2D heterostructure W0.25Mo0.75Te2/HfS2 by HSE06 with r2SCAN's spin-orbit shift (remark: unreliable, as it has next to no gap) => theoretical band gap Eg of HfS2 2.01 eV, theoretical band gap Eg of W0.25Mo0.75Te2 1.33 eV